{"formula": "Σ = 5 (430)/(100) asymmetrical tilt boundary about [001] in face-centred cubic Ir", "xc": "r2SCAN meta-GGA", "remark": "not checked against measurements", "work of separation [J/m²]": 4.63}
{"formula": "Mo-Mo contact between bcc (110) faces with interfacial Si at 12.5 at/nm²", "case": "stacking from bottom to top, close-packed rows parallel", "xc": "DFT (PBEsol)", "remark": "the same calculation in r2SCAN missed its lab check; an idealized interface; the parted faces rebuild; a lower structure may exist", "work of separation (at the weakest cut) [J/m²]": 3.90}
{"formula": "the Σ37 (610)[001] symmetric tilt grain boundary in bcc W", "xc": "DFT (PBEsol)", "remark": "not checked against measurements", "work of separation [J/m²]": 6.21}
{"formula": "the Σ55 (9-52)[11-2] symmetric tilt grain boundary in fcc Cu", "xc": "r2SCAN meta-GGA", "remark": "not checked against measurements; may depend on the cell's size", "work of separation [J/m²]": 2.95}